First-principles data

Within r²SCAN, LaBa₄O₄ (#87) is found to have a least plasma energy over polarisations of 2.45 eV, a ratio of the second-greatest to the greatest of the three principal plasma energies of 0.53, a share of sunlight that a flat surface absorbs of 61 %, a transmittance of daylight through a film 200 nm thick of 5 %, a plasmonic quality −ε1/ε2 at 555 nm of 0.00 and a reflectance at 555 nm of 24 %. Zr₃Sc₄MnN₈ (#166) (wavelength: 633, thickness: 10) was studied in r²SCAN, where its least plasma energy over polarisations equals 3.98 eV, its ratio of the second-greatest to the greatest of the three principal plasma energies equals 1, its width of the clear window above the lowest plasmon equals 0.00 eV, its reflectance at 633 nm equals 8 %, its plasmonic quality −ε1/ε2 at 633 nm equals 0.00 and its lightness L* equals 44. Within r²SCAN, Hf₃Lu₄CaN₈ (#166) is found to have a least plasma energy over polarisations of 4.98 eV, a ratio of the second-greatest to the greatest of the three principal plasma energies of 1, a share of sunlight that a flat surface absorbs of 49 %, a transmittance of daylight through a film 10 nm thick of 92 %, a plasmonic quality −ε1/ε2 at 633 nm of 0.00 and a reflectance at 633 nm of 3 %. Hf₂Ca₂ON₃ (#166) was studied in r²SCAN, where its least plasma energy over polarisations equals 4.08 eV, its ratio of the second-greatest to the greatest of the three principal plasma energies equals 1, its share of sunlight that a flat surface absorbs equals 56 %, its transmittance of daylight through a film 10 nm thick equals 91 %, its plasmonic quality −ε1/ε2 at 633 nm equals 0.00 and its reflectance at 633 nm equals 5 %.